Calculated properties

r2SCAN+rVV10 run on SiO2 in non-crystalline form, one NO molecule, at one cell's lowest site, centred 2.97 Å from the nearest atom of the undisturbed glass, closest contact N to O 2.87 Å, at rest (remark: a learned potential made the glass; the search can miss sites where the gas takes an electron or reacts) finished: harmonic wavenumber of the guest with the glass held still (highest mode) = 1980 cm-1, harmonic wavenumber of the guest with the glass held still (2nd highest mode) = 120 cm-1, harmonic wavenumber of the guest with the glass held still (3rd highest mode) = 100 cm-1, harmonic wavenumber of the guest with the glass held still (4th highest mode) = 90 cm-1, harmonic wavenumber of the guest with the glass held still (5th highest mode) = 60 cm-1, harmonic wavenumber of the guest with the glass held still (6th highest mode) = 40 cm-1
r2SCAN+rVV10 run on hydrogenated amorphous silicon carbide (SiC:H) with 42% H (modelled as Si40C44H60), one CH4 molecule, at one cell's bottleneck, in a ring of 9 Si and 9 C atoms, centred 1.53 Å from the nearest atom of the undisturbed glass, closest contact H to H 1.67 Å, at the transition state (remark: the glass is a bond-switching model) finished: harmonic wavenumber of the guest with the glass held still (13th highest mode) = 290 cm-1, harmonic wavenumber of the guest with the glass held still (14th highest mode) = 220 cm-1
r2SCAN+rVV10 run on porous low-k organosilicate glass (SiCOH) with two methyl groups per three Si atoms (simulated as Si27C18O45H54), one HCl molecule, at one cell's lowest site, centred 2.9 Å from the nearest atom of the undisturbed glass, closest contact H to O 1.89 Å, at rest (remark: the glass is a bond-switching model) finished: harmonic wavenumber of the guest with the glass held still (highest mode) = 2670 cm-1, harmonic wavenumber of the guest with the glass held still (2nd highest mode) = 500 cm-1, harmonic wavenumber of the guest with the glass held still (3rd highest mode) = 390 cm-1, harmonic wavenumber of the guest with the glass held still (4th highest mode) = 100 cm-1, harmonic wavenumber of the guest with the glass held still (5th highest mode) = 50 cm-1, harmonic wavenumber of the guest with the glass held still (6th highest mode) = 30 cm-1
r2SCAN+rVV10 run on a-SiN:H ([H] = 20 at.%, cell composition Si44N62H26), one Xe atom, at one cell's lowest site, centred 2.13 Å from the nearest atom of the undisturbed glass, closest contact Xe to H 2.40 Å, at rest (remark: the glass is a bond-switching model) finished: harmonic wavenumber of the guest with the glass held still (highest mode) = 110 cm-1, harmonic wavenumber of the guest with the glass held still (2nd highest mode) = 110 cm-1, harmonic wavenumber of the guest with the glass held still (3rd highest mode) = 70 cm-1
r2SCAN+rVV10 run on methyl-terminated OSG (SiCOH) with Me/Si = 1.0 (Si22C22O33H66 cell), one He atom, at one cell's bottleneck, centred 1.73 Å from the nearest atom of the undisturbed glass, closest contact He to H 2.23 Å, at the transition state (remark: the glass is a bond-switching model) finished: harmonic wavenumber of the guest with the glass held still (highest mode) = 250 cm-1, harmonic wavenumber of the guest with the glass held still (2nd highest mode) = 100 cm-1
r2SCAN+rVV10 run on amorphous organosilicate dielectric (SiCOH) averaging 0.33 methyl groups per silicon atom (simulated as Si30C10O55H30), one triplet O2 molecule, at one cell's lowest site, centred 2.75 Å from the nearest atom of the undisturbed glass, closest contact O to H 2.55 Å, at rest (remark: the glass is a bond-switching model; the search can miss sites where the gas takes an electron or reacts) finished: harmonic wavenumber of the guest with the glass held still (highest mode) = 1630 cm-1, harmonic wavenumber of the guest with the glass held still (2nd highest mode) = 90 cm-1, harmonic wavenumber of the guest with the glass held still (3rd highest mode) = 80 cm-1, harmonic wavenumber of the guest with the glass held still (4th highest mode) = 70 cm-1, harmonic wavenumber of the guest with the glass held still (5th highest mode) = 60 cm-1, harmonic wavenumber of the guest with the glass held still (6th highest mode) = 50 cm-1
r2SCAN+rVV10 run on Si4O5N2 in non-crystalline form, one He atom, at one cell's lowest site, centred 2.94 Å from the nearest atom of the undisturbed glass, closest contact He to O 2.94 Å, at rest (remark: a learned potential made the glass) finished: harmonic wavenumber of the guest with the glass held still (highest mode) = 130 cm-1, harmonic wavenumber of the guest with the glass held still (2nd highest mode) = 80 cm-1